DFT results

compound, space group, case, functional, remark, result
cubic molybdenum, Im-3m, "B-F pair (interstitial B and F off-centre on a vacant Mo site), supercell of 108 sites, d(B–F) = 2.26 Å, no host neighbors in common, CN(B–Mo) = 5, CN(F–Mo) = 5", PBEsol on rescaled r2SCAN geometries, "not checked against measurements; may include binding to the vacancy beside F; the interaction reaches far, so further shells and periodic images may matter", binding energy of the complex (positive if association is favoured) 2.013 eV
hexagonal ruthenium, P6_3/mmc, "Mn-O pair (Mn on Ru's site and interstitial O), supercell size: 96 sites", r²SCAN, not checked against measurements; the functionals find different magnetic states, E_bind for the most energetically favourable geometry found (positive if bound) 0.908 eV